Calculated properties

crystal & space group & theory & result \\
\hline
C20H20AsF6O4S12 & P-1 & r²SCAN+rVV10 & number of electrons in occupied 2p states per F atom 5.4; DOS-weighted average of E − E_F over occupied F 2p states -6.05 eV \\
weberite-type Na2MgInF7 & - & DFT (r2SCAN) & E_form -3.19 eV atom⁻¹ \\
Cs2Cr2O7 & C2/c & DFT (r2SCAN) & number of electrons in occupied 5p states per Cs atom 5.9; normalized first moment of the occupied Cs 5p projected density of states about the VBM -5.47 eV; number of electrons in occupied 3d states per Cr atom 3.9; normalized first moment of the occupied Cr 3d projected density of states about the VBM -3.25 eV; number of electrons in occupied 2p states per O atom 4.7; normalized first moment of the occupied O 2p projected density of states about the VBM -1.77 eV \\
CH5N5O6PbS & P-1 & r²SCAN+SOC & r2SCAN E_g w/ SOC 3.03 eV \\
RhPt3Bi4 & P2/m & DFT (r2SCAN) & bulk modulus B 120 GPa \\
Ga2AlAsSe3 & Cm & r²SCAN+rVV10 & hole effective mass along the b axis 0.31 m₀; m_h at 2° to [100] 2.4 m₀; effective hole mass along a direction tilted 2° from the normal to the a–b plane 10 m₀ \\
TaPd2Au2 & C2/m & DFT (r2SCAN) & mean ε2 over 800–2500 nm (interband only, no Drude term) 25 \\
Mg5Au6Sn & Cmmm & DFT (r2SCAN) & ratio of absorption cross-section to particle volume for a small sphere suspended in water at wavelengths of 400 to 700 nm 9.4 μm²/μm³; ratio of absorption cross-section to particle volume for a small sphere suspended in water at wavelengths of 700 to 1350 nm 2.0 μm²/μm³ \\
C20H14O4 & P-1 & r²SCAN+rVV10 & number of electrons in occupied 2p states per C atom 2.7; normalized first moment of the occupied C 2p projected density of states about the VBM -4.95 eV; number of electrons in occupied 1s states per H atom 0.7; normalized first moment of the occupied H 1s projected density of states about the VBM -5.37 eV; number of electrons in occupied 2p states per O atom 4.3; normalized first moment of the occupied O 2p projected density of states about the VBM -4.16 eV \\
Y3Si & Pnma & DFT (r2SCAN) & resistivity–mean free path product along the worst axis 93.7 ×10⁻¹⁶ Ω m²; current spin polarization 22 % \\
FeP2TeO8 & P-1 & r²SCAN+U & elastic tensor component C45 -4.5 GPa; elastic tensor component C46 -3.0 GPa; elastic tensor component C56 -1.5 GPa \\
C15H12ClN5O & P2_1 & r²SCAN+rVV10 & shortest C–Cl bond length 1.74 angstrom \\